Calculated properties

| formula | symmetry | functional | remark | ΔE_mix vs. Cmmm CoNi4Al5 and Cmmm CoNi4Si5 [meV per atom] |
|---|---|---|---|---|
| CoNi4AlSi4 | Cmmm | DFT-LDA | doubtful: it includes the strain energy of another functional's geometry | -20.93 |